* amorphous In-Ga oxide (In:Ga = 1:2), O atom (bonded to 2 In and 1 Ga at 1.82 to 2.18 Å), defect-free, quenched sample 8: LAK on r2SCAN geometries (remark: such values missed their lab check; a learned potential made the glass) ¹⁷O quadrupole coupling constant (C_Q) 4.86 MHz